Within r2SCAN meta-GGA, the recoil ejection of Fe from the surface of bare Fe(100) (kick along the outward normal to the Fe atom, which has 9 Fe-Fe bonds to the surface and is outermost, 0.65 nm² cell at 0 K) is found to have a ⟨d(Fe-Fe)⟩ to the surface before the kick of 2.67 Å, a q(Fe) of the kicked atom (Bader partitioning, before recoil) of 0.05 e and a pre-recoil average Bader net charge of the iron atoms bonded to it of -0.01 e.